NbRu6Al5 (Immm, no. 71) by r²SCAN => absorptive part ε2 of the interband dielectric function averaged from 800 to 2500 nm 31
Zr3Cu4Sn4 (I-42m, no. 121), 119Sn Mössbauer spectrum by r²SCAN => mean isomer shift δ with respect to CaSnO3 or SnO2 1.66 mm/s
Ca6MgAg5 (P2/m, no. 10) by r²SCAN => hyperbolic bandwidth 0.00 eV, absorptive part ε2 of the interband dielectric function averaged from 800 to 2500 nm 7.8
CaIrGaSn (Cmc21, no. 36) by r²SCAN => hyperbolic bandwidth 0.00 eV, absorptive part ε2 of the interband dielectric function averaged from 800 to 2500 nm 28
PbAcAg2F8 (P-1) by r²SCAN => saturation magnetization 0.059 T, electron spin polarisation at εF -100 %
Ba2AgAu (P21/m, no. 11) by r²SCAN => absorptive part of the interband relative permittivity at 3 eV 4.9, absorptive part of the interband relative permittivity at 5 eV 4.1
TiTaB4 (P6/mmm, no. 191) by r²SCAN => calculated E_gap with SO coupling 0.00 eV
K2LiTl3Cl6 (C2/m, no. 12) by r²SCAN with spin–orbit coupling => valence-band spin splitting 0.00 meV, valence-band linear Rashba/Dresselhaus spin-splitting coefficient 0.00 eV Å, conduction-band spin splitting 0.00 meV, conduction-band spin-splitting constant α 0.00 eV Å
CeMoO4Cl (P21/c, no. 14) by r²SCAN+U => electron effective mass mn* (density of states) 5.4 m_0, NC (300 K) 3.2e+20 per cm³, gap to the next-higher conduction band in the same spin channel 0.02 eV, separation between Ec↑ and Ec↓ 0.02 eV, DOS effective mass m*_DOS (holes) 20 m_0, valence band effective density of states Nv at room temperature 2.2e+21 per cm³
Chevrel phase LiMo6S8 by r²SCAN => absorptive part of the interband relative permittivity at 0.5 eV 28, absorptive part of the interband relative permittivity at 0.75 eV 11, absorptive part of the interband relative permittivity at 1 eV 6.4, absorptive part of the interband relative permittivity at 1.25 eV 4.0, absorptive part of the interband relative permittivity at 1.5 eV 5.2, absorptive part of the interband relative permittivity at 2 eV 12
RhPd2AuIn4 (R-3m, no. 166) by r²SCAN => DOS at the Fermi level 0.43 per eV per atom
In2TeO6 (P42/mnm) by r²SCAN => mean In Bader volume 11.5 Å3, mean Te Bader volume 8.6 Å3, mean O Bader volume 13.3 Å3
TbSF (P4/nmm, no. 129) by r²SCAN => effective mass of electrons 0.39 m_0
NaErSe2 (R-3m, no. 166) by r²SCAN => sodium electric field gradient (Vzz) -0.141 ×10²¹ V/m², η of the EFG at Na 0.00, magnitude of the Na quadrupole coupling constant 0.354 MHz, highest nuclear quadrupole resonance frequency of sodium 0.177 MHz, selenium electric field gradient (Vzz) -0.044 ×10²¹ V/m², η of the EFG at Se 0.00
ZrMnCoSi2 (I-4m2, no. 119) by r²SCAN => absorptive part of the interband relative permittivity at 0.5 eV 38, absorptive part of the interband relative permittivity at 0.75 eV 25, absorptive part of the interband relative permittivity at 1 eV 23, absorptive part of the interband relative permittivity at 1.25 eV 19, absorptive part of the interband relative permittivity at 1.5 eV 23, absorptive part of the interband relative permittivity at 2 eV 22
Mg5Ni2Ga12 (Cmmm, no. 65) by r²SCAN => DOS at the Fermi level 0.30 per eV per atom
FrRbI2 (R-3m, no. 166) by r²SCAN+rVV10 => effective mass of electrons 0.34 m_0
CsTl2AsCl6 (R-3, no. 148) by r²SCAN+rVV10 => effective mass of electrons 3.10 m_0
NiU2O6 (P321) by r²SCAN+U => magnetization M 0.1 μ_B/atom
RuRh3Ga4 (P4/mmm, no. 123) by r²SCAN => dNN(Rh–Ga) 2.59 Å, dNN(Ru–Ga) 2.59 Å
CeNiBi2 (P4/nmm, no. 129) by r²SCAN+rVV10 => atomic volume 25 Å³/atom
LaCuSi3 (I4mm, no. 107) by r²SCAN => La 5d partial density of states at the Fermi level per eV per La atom 0.44, La 4f partial density of states at the Fermi level per eV per La atom 0.15, Cu 3d partial density of states at the Fermi level per eV per Cu atom 0.13, Si 3p partial density of states at the Fermi level per eV per Si atom 0.28
CaAgAu (Imm2, no. 44) by r²SCAN => calculated E_gap with SO coupling 0.00 eV
Li3VSe2S2 (Cmm2, no. 35) by r²SCAN+rVV10 => sulfur electric field gradient (Vzz) 1.10 ×10²¹ V/m², η of the EFG at S 0.10, magnitude of the S quadrupole coupling constant 1.85 MHz, highest nuclear quadrupole resonance frequency of sulfur 0.927 MHz